First-principles data

* hafnium zirconium molybdenum sulfide (HfZrMo2S8) in Pm, No. 6: r2SCAN+rVV10 (remark: doubtful) electronic density of states near the Fermi level (within about 0.4 eV) 0.153 states/eV per atom
* Au, Cu_{Au}, 1 in 27: PW91 (remark: doubtful) electronic density of states near the Fermi level (within about 0.4 eV) 0.230 states/eV per atom
* Si3CGe2 in P3m1: DFT (LDA) electronic density of states near the Fermi level (within about 0.4 eV) 0.141 states/eV per atom
* B2PN in P4/mmm: DFT (LDA) electronic density of states near the Fermi level (within about 0.4 eV) 0.327 states/eV per atom, largest normal-mode wavenumber at the simulation cell's Brillouin-zone center 684.3 cm-1
* Br3PSc2 in P4/mmm, No. 123, Te_{P}, 1 in 4: DFT-PBE electronic density of states near the Fermi level (within about 0.4 eV) 0.286 states/eV per atom
* intermetallic CaMg3 in Fm-3m, No. 225: DFT (r2SCAN) electronic density of states near the Fermi level (within about 0.4 eV) 0.480 states/eV per atom
* intermetallic Bi2Pd in I4/mmm, No. 139, neutral Bi_{Pd}, under -1.2% of biaxial strain in the (001) plane, 27-atom cell: rev-vdW-DF2 electronic density of states near the Fermi level (within about 0.4 eV) 0.467 states/eV per atom
* hafnium zirconium silicide (HfZr3Si8) in C222, No. 21: PW91 electronic density of states near the Fermi level (within about 0.4 eV) 0.345 states/eV per atom
* NiSi2 in Fm-3m, Fe substituting for Ni, 1 in 8: DFT-PBE electronic density of states near the Fermi level (within about 0.4 eV) 0.221 states/eV per atom
* zirconium titanium silicide (ZrTiSi2) in P21/m, No. 11, Al_{Si} (next to 2 Si, 3 Ti and 4 Zr), 25% Al: DFT-PBE electronic density of states near the Fermi level (within about 0.4 eV) 0.474 states/eV per atom
* CoO2Pd delafossite: DFT-PBEsol electronic density of states near the Fermi level (within about 0.4 eV) 0.255 states/eV per atom
* FeMn2SSe2 in P3m1, No. 156, neutral Mn_{S}, 24-atom cell: WC electronic density of states near the Fermi level (within about 0.4 eV) 0.739 states/eV per atom, spin polarisation in the vicinity of the Fermi level -18.77 %, net magnetic moment of the simulation cell (spin only) 43.41 μB, maximum spin magnetic moment on a single atom 4.112 μB